crystal  symmetry  theory  volume [Å³ per atom]
GaAlAsSb  Pmm2  GGA-PBE  26.8